| compound | symmetry | functional | density of states within about 0.2 eV of the Fermi level [states/eV per atom] |
|---|---|---|---|
| UBN | No. 63 | r2SCAN+SOC | 1.503 |